Computed values

[r2SCAN molecular dynamics] a-SiO2 with 1.4 free OH/nm², one impact of a neutral 25 eV Ar atom, incident along the normal, aimed at a point 0.1 Å from the highest Si atom, on a line that passes 1.28 Å from O at the top and 1.96 Å from H 0.1 Å above the top, slab at 0 K (remark: the total energy wasn't well conserved; one trajectory, not a mean; a learned potential made the glass): residual kinetic energy of the retained atoms when the run ends at 513 fs = 5.12 eV, final potential energy gain after 513 fs = 4.37 eV, energy lost to the surrounding solid (modeled as damping) by the end of the simulation at 513 fs = 13.50 eV